First-principles data

r2SCAN meta-GGA predicts that the 193Ir Mössbauer spectrum of Ir2FeGa (I4/mmm, tetragonal) has a nuclear quadrupole splitting of Ir of 1.04 mm/s, a principal EFG component V_zz at the Ir site of 6.71 ×10²¹ V/m² and a η_Q(Ir) of 0.00.
r2SCAN+U predicts that TiVO4 (Pmn21, orthorhombic) has a root-mean-square displacement of Ti along one axis at 0 K of 0.039 Å, a root-mean-square displacement of V along one axis at 0 K of 0.037 Å and a root-mean-square displacement of O along one axis at 0 K of 0.056 Å.